| Crystal | Space group | System | Method | Result |
|---|---|---|---|---|
| Ti3Au2Ga | P4/mmm, #123 | - | r2SCAN | mean interband ε″ (800–2500 nm) 31 |
| dolomite-type MgCd(CO3)2 | R-3 | - | r2SCAN | electron band mass 0.92 mₑ |
| Ti2Mo | I4/mmm, #139 | - | r2SCAN | mean Ti Bader volume 12.8 Å3; mean Mo Bader volume 24.1 Å3 |
| Ba3AgTe2O9 | P-3m1, #164 | - | r2SCAN | mean Ag Bader volume 15.3 Å3; mean Ba Bader volume 23.2 Å3; mean Te Bader volume 10.1 Å3; mean O Bader volume 13.5 Å3 |
| MgZrRhCu | F-43m, #216 | - | r2SCAN | unscreened free-electron (Drude) plasma energy 5.16 eV; energy of the lowest plasmon mode 13.08 eV; solar absorptance at zero transmittance 42 %; daylight transmission at 10 nm thickness 34 %; mean interband ε″ (800–2500 nm) 28 |
| B1 LaBi | - | - | r2SCAN+rVV10 | DOS(EF) 0.078 per eV per atom |
| Mg3HfCo8 | R3m, #160 | - | r2SCAN | Js 0.88 T; spin polarisation P(EF) -61 % |
| La2Pr2O4Se3 | Amm2 | - | r2SCAN | energy separation ΔE to the next valence band 0.00 eV |
| Ta5Ir4Au | P4/mmm, #123 | 193Ir nuclear gamma resonance (NGR) spectrum | r2SCAN | average isomer shift relative to Ir metal 0.91 mm/s |
| Fr2RbYCl6 | Fm-3m | - | HSE06 | calculated energy band gap 6.21 eV |
| CaPdCl6 | P-31c, #163 | - | r2SCAN+rVV10 shifted to the HSE06 gap | long-wavelength refractive index 2.11; ε_inf 4.46; n at 589 nm 2.32; static electronic birefringence 0.031; optical birefringence at 589 nm 0.051; V-number 5.3 |
| BaPtGeSi2 | I4mm, #107 | - | r2SCAN | modulus of the germanium nuclear quadrupole coupling e²Qq/h 21.7 MHz; position of the highest-frequency peak in the germanium NQR spectrum 3.62 MHz; electric field gradient Vzz at Si 4.78 ×10²¹ V/m²; ηQ(Si) 0.19 |
| CaMgF4 | C2/c | - | r2SCAN | elastic tensor component C11 158 GPa; elastic tensor component C12 42.1 GPa; elastic tensor component C13 68.7 GPa; elastic tensor component C22 131 GPa; elastic tensor component C23 58.2 GPa; elastic tensor component C33 146 GPa |
| Li4Ba2InBi3 | P-4m2 | - | r2SCAN+rVV10 | Js 0.032 T; spin polarisation P(EF) 16 % |
| C18H36N8O8S2 | P-1, #2 | - | r2SCAN+rVV10 | atomic volume 8.5 Å³/atom |
| Ca2CrNbO6 | P21/c | - | r2SCAN+U | magnetization M 0.00 μ_B/atom |
| Mg4SnN4 | P-1, #2 | - | r2SCAN | shear modulus of elasticity 70.4 GPa; modulus of elasticity in tension 176 GPa; negative ratio of transverse to axial strain 0.25; density 3.98 g cm⁻³; inverse volume compressibility 118 GPa; elastic anisotropy index Aᵁ 0.50 |
| Sc4InSnN2 | P-6m2, #187 | - | r2SCAN | K0 113 GPa |
| La11Pd4Ga9 | Cmmm, #65 | - | r2SCAN | n(La 5d) per atom summed over filled states 2.1; DOS-weighted average of E − EF over occupied La 5d states -2.08 eV; n(La 4f) per atom summed over filled states 0.2; DOS-weighted average of E − EF over occupied La 4f states -1.43 eV; n(Pd 4d) per atom summed over filled states 9.1; DOS-weighted average of E − EF over occupied Pd 4d states -3.61 eV |
| LaPd3Se4 | Pm-3n | - | r2SCAN | R(450 nm) 38 %; R(550 nm) 42 %; R(633 nm) 41 %; R(650 nm) 42 % |
| YMg2Al2 | I4/mmm, #139 | - | r2SCAN | ε2^inter(0.5 eV) 42; ε2^inter(0.75 eV) 39; ε2^inter(1 eV) 37; ε2^inter(1.25 eV) 30; ε2^inter(1.5 eV) 31; ε2^inter(2 eV) 18 |
| AgInF6 | R-3 | - | r2SCAN | elastic tensor component C11 50.9 GPa; elastic tensor component C12 6.3 GPa; elastic tensor component C13 31.2 GPa; elastic tensor component C33 75.3 GPa; elastic tensor component C44 41.0 GPa; elastic tensor component C14 -18.3 GPa |
| NpZrO3 | Pmc21 | - | r2SCAN+U | mean Bader charge on neptunium atoms 1.97 e; mean Bader charge on zirconium atoms 2.20 e; mean Bader charge on oxygen atoms -1.39 e |
| NiVTe | P-3m1, #164 | - | r2SCAN+rVV10 | DOS(EF) 0.74 per eV per atom |
| NbPdPt | Cmcm | - | r2SCAN | Drude plasma frequency 5.43 eV; Fermi velocity vF (rms) 6.16 ×10⁵ m/s; product of resistivity and mean free path 10.7 ×10⁻¹⁶ Ω m²; smallest principal plasma frequency 3.84 eV; maximum Drude plasma frequency 7.54 eV; figure of merit ρλ along the optimal transport axis 5.58 ×10⁻¹⁶ Ω m² |
| TiNb2V | P4/mmm | - | r2SCAN | mean Ti Bader volume 12.6 Å3; mean Nb Bader volume 20.5 Å3; mean V Bader volume 14.0 Å3 |
| CaZrSb | I4/mmm, #139 | - | r2SCAN+rVV10 | calculated energy band gap 0.00 eV |
| V6MnIn | Pm-3, #200 | - | r2SCAN | K0 156 GPa |
| Hf2SiAs3 | P-4m2 | - | r2SCAN | calculated Eg (with SOC) 0.00 eV |
| YCo2Sn2 | P21/m | - | r2SCAN | magnetization M 0.00 μ_B/atom |
| La2MgPtO6 | P21/c | - | r2SCAN | energy separation ΔE to the next valence band 0.00 eV |
| Ca3Ce2ThP6 | C2/m, #12 | - | r2SCAN+rVV10 | electric field gradient Vzz at Ce 4.75 ×10²¹ V/m²; ηQ(Ce) 0.03; electric field gradient Vzz at Th 11.2 ×10²¹ V/m²; ηQ(Th) 0.03; modulus of the thorium nuclear quadrupole coupling e²Qq/h 839 MHz; position of the highest-frequency peak in the thorium NQR spectrum 252 MHz |